[DFT (r2SCAN)] wolframite-type InVO4 (P2/c): lowest q = 0 optical phonon frequency ν_opt (minus sign if imaginary) = 92.86 1/cm
[hybrid DFT (HSE06)] BaNiAs2 (#63): lowest q = 0 optical phonon frequency ν_opt (minus sign if imaginary) = 63.17 1/cm
[MACE-MPA-0 (machine-learned potential)] Au2AgAl (#166): lowest q = 0 optical phonon frequency ν_opt (minus sign if imaginary) = 51.65 1/cm
[MACE-MPA-0 (machine-learned potential)] MoRu3RhAl3 (#38): lowest q = 0 optical phonon frequency ν_opt (minus sign if imaginary) = 104.3 1/cm
[DFT (PBEsol)] Sc2N (#141): lowest q = 0 optical phonon frequency ν_opt (minus sign if imaginary) = 202.5 1/cm, phonon-limited basal-plane resistivity at room temperature = 87.09 μΩ cm, e-ph resistivity at room temperature (I ∥ c) = 58.02 μΩ cm, λ_ep = 0.605, mean free path of electrons at room temperature = 2.594 nm
[DFT (r2SCAN)] AgCuCdSnS4 (#82): lowest q = 0 optical phonon frequency ν_opt (minus sign if imaginary) = 44.31 1/cm, isotropic average of the lattice thermal conductivity tensor at room temperature = 2.146 W/(m K), phonon thermal conductivity perpendicular to the c-axis at room temperature = 2.270 W/(m K), κ_L,c(300 K) = 1.897 W/(m K), mean κ_lat of the monoisotopic crystal at room temperature = 2.158 W/(m K)
[DFT (PBEsol)] MoAlGe (#153), with the lattice vectors of MoSiGe: lowest q = 0 optical phonon frequency ν_opt (minus sign if imaginary) = 99.50 1/cm
[hybrid DFT (HSE06)] Pt3Hg2 (P-3m1): lowest q = 0 optical phonon frequency ν_opt (minus sign if imaginary) = 30.64 1/cm
[DFT (PBEsol)] Na2CdSTe (P3m1), +3.38% shear strain between [1-100] and [0001]: lowest q = 0 optical phonon frequency ν_opt (minus sign if imaginary) = 73.30 1/cm
[DFT (PBEsol)] In4NP2As (#115): lowest q = 0 optical phonon frequency ν_opt (minus sign if imaginary) = 44.35 1/cm
[DFT (r2SCAN)] MgYPtGe2 (I-4m2): lowest q = 0 optical phonon frequency ν_opt (minus sign if imaginary) = 76.67 1/cm
[PET-MAD-S 1.6 (machine-learned potential)] ZnSiN2 (#160): lowest q = 0 optical phonon frequency ν_opt (minus sign if imaginary) = 181.8 1/cm
[DFT (r2SCAN)] NaK2Cl3 (#139): lowest q = 0 optical phonon frequency ν_opt (minus sign if imaginary) = 48.12 1/cm, mean electronic dielectric constant ε_∞ = 2.295, polarization-averaged long-wavelength refractive index = 1.515, linear birefringence (e-ray index minus o-ray index) = -0.002
[DFT (PBEsol)] IrAgCu2 (P4/mmm), at 2.5 GPa: lowest q = 0 optical phonon frequency ν_opt (minus sign if imaginary) = 93.09 1/cm
[PET-OMat-S+D3(BJ) (machine-learned potential)] Ba2MnH7 (#8): lowest q = 0 optical phonon frequency ν_opt (minus sign if imaginary) = 50.90 1/cm
[EAM (force field)] TaPt5 (#12), ε_biax = +3% in the (001) plane: lowest q = 0 optical phonon frequency ν_opt (minus sign if imaginary) = 54.03 1/cm
[DFT (PBEsol)] Ga3AlN2P2 (#156) (remark: doubtful: differences from other cells or methods may come from unequal k-meshes, smearings or other settings): lowest q = 0 optical phonon frequency ν_opt (minus sign if imaginary) = 63.61 1/cm
[r2SCAN+D3(BJ)] HfCl3Br (Pmn21): lowest q = 0 optical phonon frequency ν_opt (minus sign if imaginary) = 30.69 1/cm
[DFT (PBEsol)] HgGa4Sb4Te (#160), +1% uniaxial deformation along [11-20]: lowest q = 0 optical phonon frequency ν_opt (minus sign if imaginary) = 20.92 1/cm
[PET-OMat-S (machine-learned potential)] Ti2VC (#194): lowest q = 0 optical phonon frequency ν_opt (minus sign if imaginary) = 57.17 1/cm
[DFT (PBEsol)] AlInGaBAs4 (#6): lowest q = 0 optical phonon frequency ν_opt (minus sign if imaginary) = 51.67 1/cm
[DFT (PBEsol)] HfZrTa2Si2 (Fmm2): lowest q = 0 optical phonon frequency ν_opt (minus sign if imaginary) = 115.8 1/cm, λ_ep = 0.363, mean free path of electrons at room temperature = 5.648 nm
[rVV10] Ti2HgCl4 (#12), at p = 2 GPa: lowest q = 0 optical phonon frequency ν_opt (minus sign if imaginary) = 18.83 1/cm
[DFT (r2SCAN)] CuIrSiS4 (#74): lowest q = 0 optical phonon frequency ν_opt (minus sign if imaginary) = 112.6 1/cm, isotropic average of the lattice thermal conductivity tensor at room temperature = 16.97 W/(m K), mean κ_lat of the monoisotopic crystal at room temperature = 17.11 W/(m K)